First-principles data

formula; space group; case; theory; remark; result
a-InGaZnO (In:Ga:Zn = 2:1:2); -; "O atom (bonded to 1 In, 1 Ga and 1 Zn; to 2 In, 1 Ga and 1 Zn without the defect; 3.30 Å from the defect) at interstitial H (charge -1; as a hydroxyl; nearest metals Zn at 2.3 Å, Zn at 2.4 Å, In at 2.4 Å, Zn at 2.5 Å and Ga at 3.3 Å)"; HSE06 on r2SCAN geometries; "such values missed their lab check; a learned potential made the glass; it may ionize in a larger cell; metals trap two of the electrons, and in HSE06 such forms are almost never as stable as charge +1"; oxygen-17 quadrupolar coupling C_Q 2.89 MHz
the gas-phase ion-pair formation e⁻ + MgCp(OSiMe3) → Mg(OSiMe3)⁺ (rearranged) + Cp⁻ + e⁻; -; -; PBE0-D3(BJ)//ωB97X-D3(BJ); not checked against measurements; E_th (thermochemical, 0 K) 8.77 eV
gas-phase dissociative electron attachment e⁻ + ScCl2(NHtBu) → ScCl(NHtBu) + Cl⁻; -; -; ωB97M-V//ωB97X-D3(BJ); not checked against measurements; E_th (thermochemical, 0 K) 1.75 eV
[MoO2(C2HO4)(C2H2O4)(C2O4)]- (solvent: water); -; "distorted octahedral, singlet, ligand bound by 4 carboxyl O, protonated at carboxyl O ×3; ligand, in any protonation state: oxalate"; B3LYP-D4/C-PCM with no outer waters; -; "O–H bond length for the most positively charged H 0.978 Å; vibrational zero-point energy 316.9 kJ/mol; coordination number of Mo 6"
bare TiN(100); -; "surface Ti atom (bonded to 5 N, and to Br of the adsorbate; level with the adsorbate-free surface's top heavy atom; one of 4 alike) beside intact adsorbed TiBr4, coverage 0.86 per nm²"; RPBE ΔSCF on r2SCAN+rVV10 geometries; its lab check passed, but had no case like this; XPS chemical shift of Ti 2p3/2 from the substrate component 0.10 eV
the aqueous cleavage of the Ti-N bond of Ti(NH2)3-NHTi(NH2)3 (a cluster model of a nitrogen-rich nitride of Ti) by H2O2 (keeping its O-O bond); -; 3 further explicit waters, etchant at 1 mol/L, a path on which the metal first binds the new group; r2SCAN-D4/SMD//B3LYP-D4; "this method missed its lab check; includes the metal's uptake of water; the metal may hold too few waters; forms with a further bridge, which can be much lower, were left out"; "G(TS2) − G(separated reactants) for H transfer at 25 °C -390.9 kJ/mol; ΔG(isolated reactants → TS3) at 25 °C with the Ti-O bond forming in TS3 -405.2 kJ/mol; Gibbs free energy of the third intermediate (bond intact, new non-water ligand on the metal) relative to the separated reactants at 25 °C -479.8 kJ/mol"
ordered Mg0.75Cd0.25Te; #215; Pb-on-Cd substitution (Pb_Cd), an ordered alloy; DD-RSH-CAM; -; "zero-phonon transition energy for electron capture by the q = +1 defect 2.25 eV; Franck-Condon shift d_FC for capture of an electron by a center of charge +1 0.29 eV; ⟨ħω⟩ (e⁻ capture, initial q = +1) 24 meV; lower limit of the Huang-Rhys parameter for electron capture at q = +1 12.1; classical electron capture barrier ΔE_b (initial charge +1) 3.36 eV; emission maximum assuming radiative electron capture by a center of charge +1 1.96 eV"
reaction H2O + [Si(O)(OSiH3)3]⁻ = SiH3(OH) + [Si(O)(OH)(OSiH3)2]⁻ (aqueous, as written); -; undissociated molecules at 1 mol/L in pure water, no explicit solvent; ωB97M-V/SMD//B3LYP-D4; checked against only a few measurements; "G(products) − G(reactants) at 25 °C 8.6 kJ/mol; electronic reaction energy 23.3 kJ/mol"
zinc-blende Ge0.5Si0.5; -; interstitial Au (Au_i), ordered model, charge +1, no free-carrier scattering, 1e20 defects/cm³; HSE06 (partly with r2SCAN force constants) + T-matrix and Boltzmann transport; "the same calculation in r2SCAN missed its lab check on dopants that give free carriers; the real, disordered material conducts heat much less well; rough, as an atom is too loosely held to be harmonic"; "average defect scattering rate of 0.5 THz phonons from the force-constant difference alone 0.011 ns⁻¹; average defect scattering rate of 1 THz phonons from the force-constant difference alone 0.19 ns⁻¹; average defect scattering rate of 1.5 THz phonons from the force-constant difference alone 1.3 ns⁻¹; average defect scattering rate of 2 THz phonons from the force-constant difference alone 12 ns⁻¹; average defect scattering rate of 3 THz phonons from the force-constant difference alone 96 ns⁻¹; average defect scattering rate of 4 THz phonons from the force-constant difference alone 97 ns⁻¹"
Bi at the Σ5 (310)/[001] symmetric tilt GB in body-centred cubic Mo; -; substituting on the most open Mo site, one solute atom per 0.78 nm²; r²SCAN; this method missed its lab check; E_seg vs. substitutional solute in bulk Mo (E_seg < 0: segregation favored) -1.28 eV
alpha-quartz SiO2; -; P-on-O substitution (P_O); HSE; this charge state isn't settled; "closest phosphorus–oxygen distance, charge state +4 1.72 Å; P dopant offset from the lattice site at q = +4 1.49 Å"
vitreous WO3; -; reaction W-O + H2S → W-SH + H-O of one molecule with one W-O bond, at one 1.94 Å bond picked for a low transition state, with the attacked W bonded to 5 O, and the leaving O to 2 W at an angle of 105° to the bond; r2SCAN+rVV10; "a learned potential made the glass; other bonds change too; its cells are open ones, with large voids; counted from a lower form of the glass"; ZPE(pre-reaction complex) − ZPE(free molecule) − ZPE(empty glass) 0.10 eV
Ru; P63/mmc; randomly placed W atoms on Ru sites, 6.2 per 100 lattice sites, atoms at rest, averaged over directions; PBEsol + Kubo-Greenwood; -; "residual resistivity ρ_0 9.4 uOhm cm; residual resistivity per unit defect concentration 1.5 μΩ cm per % of sites"
a-InGaZnO (In:Ga:Zn = 5:1:6); -; In atom (bonded to 5 O at 2.09 to 2.36 Å), defect-free, quenched sample 6; LAK on r2SCAN geometries; "such values missed their lab check, which had only other elements; a learned potential made the glass"; ¹¹⁵In NQCC (C_Q) -187 MHz
Ru(C10H12N2O8)(OH)²⁻ (aq); -; "octahedral, doublet, ligand bound by 2 amine N and 3 carboxyl O; ligand, in any protonation state: ethylenediaminetetraacetate"; B3LYP-D4/C-PCM with 12 explicit outer waters; -; "average Ru–O bond distance for coordinated carboxy groups 2.056 Å; average Ru–N(amino) bond distance 2.117 Å; mean Ru–O(hydroxido) bond length 1.991 Å; n_HB donated to outer-shell waters 1; number of H-bonds accepted by the solute from the outer waters 11"
zinc-blende InP; -; Si-vacancy pair (Si_In–V_In), charge -1, spin 1/2, about C1 symmetry, nucleus: In with 4 P at 2.55 to 2.57 Å, 2.56 Å from the atom with the most spin; DD-PBE0 on HSE06 geometries; -; atomic spin population (Voronoi partitioning) 0.005 electrons
bare, distorted (100) surface of cubic TaN; -; O atom (bonded to H and C, and to Ta of the surface) of intact adsorbed CF3COOH, coverage 0.65 per nm²; RPBE ΔSCF on r2SCAN+rVV10 geometries; "not checked against measurements; the thin slab distorts; the surface is metastable, as it has a lower form; the slab is probably too thin, so it may be 0.4 eV off"; O 1s CLS with the bare substrate's work function added, vs. gaseous CF3COOH (O site bonded to H and C) -4.77 eV
ZnS; #216; P substituting for S at the S core of a 30° Shockley partial, Burgers vector 1/6⟨112⟩, line along ⟨110⟩, glide plane (111), core structure: glide set, unreconstructed, one defect per 15.2 Å of line; r²SCAN; this method missed its lab check in Si; binding energy to the dislocation in charge state 0 (positive = attractive) 0.63 eV
MoSi2; I4/mmm; free-standing 1.19 nm thick (101) film, 12 atomic layers, both faces Si-terminated and cut 0.99 Å above the next Mo layer, with 7.4 H atoms/nm² adsorbed in an ordered layer on the top face, 300 K, current along [010]; RPBE on rescaled r2SCAN geometries; not checked against measurements; "ballistic conductance per unit width G/W 4.97 G₀/nm; ballistic conductance per unit cross-sectional area 0.322 ×10¹⁵ S/m²; ballistic conductance per unit area relative to bulk 2.89; electrical conductivity normalized to the bulk value for the same constant relaxation time 1.86; ballistic conductance relative to the clean film along the same crystal direction 0.663"
homogeneous gas reaction in which WH2Cl3 and BH3 swap ligands to yield WH3Cl2 and BH2Cl; -; -; PW6B95-D3(BJ)//ωB97X-D3(BJ); "not checked against measurements; a structure keeps a stray imaginary mode; strong spin-orbit coupling is left out"; molar reaction enthalpy Δ_rH at T = 298 K 7.4 kJ/mol
bare monoclinic HfO2(001); -; "surface O atom (bonded to Hf, and to O of the adsorbate; 0.1 Å below the adsorbate-free surface's top heavy atom) beside intact adsorbed RuO4, coverage 0.95 per nm²"; r2SCAN+rVV10; "the surface is metastable, as it has a lower form; a bond of the surface opens"; "O–Hf bond length 2.11 Å; O–O bond distance to the adsorbed species 1.43 Å"
amorphous InGaZnO4 slab bearing 6.9 OH per square nanometer of surface; -; "band of the Ga-O stretch of O bonded to Ga and Si (mixed with the antisymmetric Si-Cl stretch of Cl bonded to Si; Si-Cl stretch of Cl bonded to Si; one mode per cell) at the reacting site after the step O-H* + Si2Cl6 → O-Si(SiCl3)Cl2* + HCl (SiCl3 = trichlorosilyl), 1.2 nm² cell"; rev-vdW-DF2; "one small patch, and a learned potential made the glass; the product may have lower forms"; mean bond length ⟨r⟩ of the stretching bonds 1.830 Å
cubic SrTiO3; #221; interstitial Ar (Ar_i), in the growth that favours it most, with chemical potentials relative to the elements of 0 eV for Ar; r2SCAN with HSE06 band edges; "a lower state may be missing; not checked against measurements"; "charge-state +2 formation energy (E_F at the VB maximum) 3.40 eV; charge-state +1 formation energy (E_F at the VB maximum) 5.67 eV; midgap formation energy 6.74 eV"
F-covered bixbyite Y2O3(111) with 3.1 F atoms per nm²; -; ligand transfer F* + SiHCl(CH3)2 → Cl* + SiHF(CH3)2, which hands Cl to a top Y atom (originally bonded to 3 O and 3 F), 1.94 nm² cell; rev-vdW-DF2//r2SCAN+rVV10; r2SCAN+rVV10 missed its lab check on barriers; "transition-state energy vs. reactants at infinite separation 0.47 eV; energy barrier of the back reaction from the adsorbed products 1.46 eV"
cubic SiC (3C, F-43m) doped with 7.6×10²⁰ cm⁻³ Zn (1.56% of the Si sites); -; periodic array of neutral dopants, at the undoped r2SCAN lattice, no spin-orbit coupling; LAK on r2SCAN geometries; "not checked against measurements; the valence band edge is ill-defined"; "calculated centroid of the lowest minority-spin in-gap impurity band above the VBM 0.21 eV; calculated bottom of the lowest minority-spin impurity band in the gap, above the valence band edge 0.04 eV; calculated E_top − E_VBM of the lowest minority-spin in-gap impurity band 0.64 eV; electron filling of the lowest-energy minority-spin impurity band in the bandgap 92 %; Zn contribution to the lowest impurity band within the band gap, minority-spin channel 19 %; projected weight on the zinc dopant's neighbours of the lowest minority-spin impurity band in the band gap 42 %"
monoclinic ZrO2; P21/c; Nb on Zr's site next to Sr on Zr's site, charge -2, spin 1/2, about C1 symmetry, nucleus: O with 1 Nb at 1.94 Å, 1 Zr at 1.99 Å and 1 Sr at 2.29 Å, 1.94 Å from the atom with the most spin; r2SCAN on HSE06 geometries; in a test radical the isotropic part was over 25% off the all-electron value; "isotropic part of the ¹⁷O hyperfine tensor 1.55 MHz; axial component of the ¹⁷O hyperfine tensor, (A∥ − A_iso)/2 -1.80 MHz"
4H-SiC; #186; Sc-vacancy pair (Sc_Si–V_C), in its lowest form at each charge; DD-r2SCAN; not checked against measurements; "V_rel (q = 0) 5.0 Å³; slope of the defect formation energy versus biaxial strain in the (001) plane (tensile positive) for charge state 0 -94 meV/%; strain derivative of the defect formation energy for uniaxial stress along [100] (tensile strain positive), charge state 0, minimum over defect orientations -70 meV/%; dE_f/dε for uniaxial stress ∥ [100] (ε > 0 in tension, q = 0, max. over orientations) 28 meV/%"
GaN(0001) with three Cl for every four top Ga atoms; -; ligand transfer Cl* + H(Me2amd) → Me2amd* + HCl (Me2amd = N,N'-dimethylacetamidinate), which hands Me2amd to a top Ga atom (originally bonded to 3 N and 2 Cl), 1.05 nm² cell; rev-vdW-DF2//r2SCAN+rVV10; "not checked against measurements; the polar slab has an unscreened field"; "adsorption energy of the unreacted molecule (negative = exothermic) -0.42 eV; energy of the separated products relative to the separated reactants 0.55 eV; reaction energy to the adsorbed products, referenced to the separated reactants, excluding desorption 0.98 eV; net reaction energy including product desorption, relative to the separated reactants, for the lowest-energy surface form found 0.42 eV"
tetragonal BaTiO3; -; As-on-O substitution (As_O), on the 1b site with 2 Ti neighbours at a mean 2.05 Å, in the growth that favours it most, with chemical potentials relative to the elements of -0.18 eV for As and -4.18 eV for O; r2SCAN with HSE06 band edges; "the perfect host is probably unstable at 0 K; an unsure finite-size correction; not checked against measurements"; "charge-state +7 formation energy (E_F at the VB maximum) -7.54 eV; charge-state +6 formation energy (E_F at the VB maximum) -5.96 eV"
bare Ge(100) p(2×2) surface with tilted dimers; -; "N atom (in C6H18HfN3; bonded to 2 C, and to Ge of the surface) of the adsorbed product of the step Hf(NMe2)3* → Hf(NMe2)2* + NMe2* (earlier: Hf(NMe2)4 dissociates at its bond to NMe2), coverage 0.78 per nm²"; r2SCAN on r2SCAN+rVV10 geometries; the product may have lower forms; "ground-state QTAIM charge of N -1.28 e; Bader charge on core-ionised N, counting the hole's positive charge -1.21 e; Bader electrons gained by the adsorbate upon core-hole creation (overestimates the charge transfer) 0.38"
wurtzite ZnO; -; Cu-N pair (Cu_Zn–N_O), charge -1, spin 1/2, about C3v symmetry, nucleus: O with 4 Zn at 1.95 to 2.01 Å, 3.8 Å from the atom with the most spin, mean of 6 alike; PBEsol on HSE06 geometries; -; "isotropic part of the ¹⁷O hyperfine tensor 1.76 MHz; axial component of the ¹⁷O hyperfine tensor, (A∥ − A_iso)/2 -0.17 MHz; eQV_zz/h at the ¹⁷O nucleus 0.41 MHz; atomic spin population (Voronoi partitioning) -0.001 electrons"
a-InGaZnO (In:Ga:Zn = 3:2:1); -; "O atom (bonded to 3 Ga; 2.68 Å from the defect) at an O vacancy with one H 6.8 Å away (charge +1; as H on metal; the missing O was bonded to 2 In, 1 Ga and 1 Zn; the metals nearest to the vacant site are Zn at 1.9 Å, In at 1.9 Å, Ga at 2.3 Å, In at 2.5 Å and In at 3.4 Å)"; r²SCAN; "not checked against measurements; a learned potential made the glass; includes a lasting rearrangement of the glass; without the cell's charged background, about 0.2 eV higher per unit of positive charge; with the core hole its sign may differ"; "initial-state contribution to the O 1s binding energy shift from the average over O atoms in the defect-free film 0.55 eV; initial-state O 1s core-level shift (CLS) from the same atom's binding energy in the pristine structure 0.13 eV"